At the r2SCAN+U level, Cu15Fe3Sc15GaAlTiO38N in #143 shows a magnetic moment per atom of 0.00 μ_B/atom.

According to r2SCAN meta-GGA, SrRu2O6 in #62 has a magnetic moment per atom of 0.00 μ_B/atom.

According to r2SCAN+rVV10, Ge3Se4 in #2 has an average volume per atom of 27.8 Å3/atom.

According to r2SCAN+rVV10, ScTiSbO6 in #150 has a formation energy per atom of -2.80 eV atom⁻¹.

At the r2SCAN+rVV10 level, the (111) L12 Fe3Ge surface shows a surface energy per unit area of 2.08 J m⁻².

According to r2SCAN+rVV10, CaPtTe in F-43m has a bulk modulus B of 79 GPa.

At the r2SCAN meta-GGA level, Tm7Te in #63 (remark: 4f moments left out; the magnetic order is undecided) shows a magnetic moment per atom of 0.03 μ_B/atom.

At the DD-RSH-CAM level, CrVO4-type aluminum phosphate shows a calculated lowest direct band-to-band transition energy minus band gap in DD-RSH-CAM of 0.10 eV.

According to HSE06 hybrid DFT, Fe5Ta3O15 in #15 has a calculated E_g (direct) of 3.33 eV.

At the r2SCAN meta-GGA level, Cu3GeO5 in #10 shows a formation energy per atom of -1.10 eV atom⁻¹.

At the r2SCAN meta-GGA level, RuB3 in #187 shows a formation energy per atom of -0.19 eV atom⁻¹.

At the r2SCAN meta-GGA level, CaNiSnN2 in #6 shows a formation energy per atom of -0.44 eV atom⁻¹.

According to r2SCAN+U, Ba(VO)2(AsO4)2 in #9 has a mass density of 4.64 g/cm^3 and an energy relative to competing phases of 5 meV per atom.

According to r2SCAN meta-GGA, TaOsSi in #62 has a modulus of rigidity of 125 GPa and a Young modulus of 326 GPa.

According to r2SCAN+rVV10, RhVTe2 in #164 has a formation energy per atom of -0.38 eV atom⁻¹.

At the r2SCAN meta-GGA level, AlB3C3 in #167 shows a magnetic moment per atom of 0.00 μ_B/atom.